Computed values

O on C's site next to O on C's site in 4H-SiC (space group P63mc) (4H polytype, charge +1, spin 1/2, on the hexagonal site of C and the hexagonal site of C, about C1 symmetry, nucleus: C with 4 Si at 1.85 to 1.90 Å, 4.93 Å from the atom with the most spin) was studied in r2SCAN on HSE06 geometries (remark: this charge is never the stable one; in a test radical the isotropic part was over 25% off the all-electron value), where its isotropic ¹³C hyperfine coupling a equals 21.2 MHz and its axial ¹³C hyperfine coupling b (A∥ = a + 2b) equals 1.09 MHz.
Within HSE06, substitutional F (F_C) in cubic diamond (carbon) (charge -1, spin 1, about C3v symmetry, nucleus: C with 4 C at 1.48 to 1.56 Å, 1.48 Å from the atom with the most spin, mean of 6 alike) is found to have an isotropic ¹³C hyperfine coupling a of -10.7 MHz, an axial ¹³C hyperfine coupling b (A∥ = a + 2b) of 0.63 MHz, a net spin on the atom (in its Voronoi cell) of -0.005 electrons, a net s spin on the atom (in its PAW sphere) of -0.003 electrons and a net p spin on the atom (in its PAW sphere) of -0.013 electrons.
C on N's site next to interstitial H in wurtzite AlN (space group P63mc) (charge +1, spin 1/2, about Cs symmetry, nucleus: C with 1 H at 1.10 Å and 4 Al at 2.00 to 2.22 Å, part of the defect and with the most spin) was studied in DD-PBE0 on HSE06 geometries, where its isotropic ¹³C hyperfine coupling a equals 38.4 MHz, its axial ¹³C hyperfine coupling b (A∥ = a + 2b) equals 55.2 MHz and its net spin on the atom (in its Voronoi cell) equals 0.556 electrons.
Within HSE06, a C interstitial defect (C_i) in monoclinic hafnia (space group P21/c) (charge +3, spin 1/2, about C1 symmetry, nucleus: C with 3 O at 1.35 to 1.39 Å and 3 Hf at 2.62 to 2.74 Å, part of the defect and with the most spin) (remark: this charge is never the stable one) is found to have an isotropic ¹³C hyperfine coupling a of 463 MHz, an axial ¹³C hyperfine coupling b (A∥ = a + 2b) of 63.3 MHz, a net spin on the atom (in its Voronoi cell) of 0.601 electrons, a net s spin on the atom (in its PAW sphere) of 0.070 electrons and a net p spin on the atom (in its PAW sphere) of 0.311 electrons.